a dielectric-dependent hybrid+SOC predicts that the K0.5Na0.5SbO3/AgNbO3 interface, coherently strained to (001)-oriented AgNbO3 (remark: this method failed a lab check: barrier for electrons) has a band offset CBM(AgNbO3) − CBM(K0.5Na0.5SbO3) of 1.175 eV.
r²SCAN+rVV10 with HSE06 band edges gives tetragonal ZrO2(001) on an AgYTe2(001) substrate a band offset VBM(ZrO2) − VBM(AgYTe2) of -3.98 eV and a band offset CBM(ZrO2) − CBM(AgYTe2) of 0.28 eV.
r²SCAN+rVV10 gives Rh(100) on orthorhombic SrZrO3(010) a shortest nearest-neighbor distance across the interface of 2.08 Å and an interface dipole potential of 1.39 eV.
r²SCAN predicts that crystalline Hf3Ta on top of a-ZrO2, interfacial oxygen 2 nm⁻² (remark: a learned potential made the glass; this method failed its lab check) has an effective metal work function of 3.583 eV.
r²SCAN predicts that RuB2/GaN(0001) has an interfacial energy γ of 2.03 J/m².
r²SCAN with HSE06 band edges predicts that ScIr/Ge(111) (remark: this method failed its lab check) has a Schottky barrier Φn of 0.27 eV and a Schottky barrier Φp of 0.39 eV.
r²SCAN+rVV10 predicts that hexagonal BN(0001) on 1L-SnS2 (remark: this method missed its lab check) has an out-of-plane static permittivity of the film's bulk crystal of 3.34 and a bulk high-frequency dielectric constant of the film material along the film normal of 2.77.
r²SCAN+rVV10 gives Fm-3m TaN(100) on I4/mmm K2UO4(001) a shortest nearest-neighbor distance across the interface of 1.97 Å and an interface dipole potential of 1.05 eV.
r²SCAN+rVV10 predicts that monoclinic HfZrO4(102) on Ag(111) (remark: an idealized interface; this method failed its lab check) has an inverse interface capacitance (electronic and ionic response) of 0.8 m²/F and a ΔEOT in the static (relaxed-ion) limit of 0.3 Å.
r²SCAN gives S in the Cu matrix a slope of SFE versus solute concentration of -9.197 mJ/m² per at.%, a γSF of the pure metal of 51.074 mJ/m² and a solute misfit volume of 3.911 Å^3.
r²SCAN+rVV10 with HSE06 band edges predicts that AlGa3N4(010) [wurtzite (11-20)] on a TaVO5(100) substrate has a band offset VBM(AlGa3N4) − VBM(TaVO5) of 1.92 eV and a band offset CBM(AlGa3N4) − CBM(TaVO5) of 2.16 eV.
r²SCAN+rVV10 gives V3Si(100) on TiNb3O6(11-20) a shortest nearest-neighbor distance across the interface of 1.92 Å and an interface dipole potential of -0.93 eV.
r²SCAN+rVV10 predicts that LuNiSb(110) on HfPdSn(110) has a work of separation (WoS) of 3.78 J/m², a shortest nearest-neighbor distance across the interface of 2.56 Å and an interface dipole potential of -0.63 eV.
r²SCAN gives HfGe2/F-terminated diamond(110) an interfacial energy γ of -3.23 J/m².
r²SCAN gives amorphous SiO2/largely crystalline HfO2 with a layer of Sc-Be oxide containing 75% Sc and 25% Be (remark: a learned potential made the glass) a Vt shift of -0.103 V, an added thickness of 1.836 Å and a formation energy per cation from the crystalline oxide of 0.249 eV.
r²SCAN+rVV10 with HSE06 band edges predicts that WSi2N4 on Sb2Te2Se (remark: this method failed a lab check: barrier for holes) has a band offset VBM(Sb2Te2Se) − VBM(WSi2N4) of 0.546 eV.